DFT results

With BLYP, we obtain for the (101) facet of RuNi [P4/mmm, tetragonal] (4.2 Å film) a workfunction of 4.53 eV.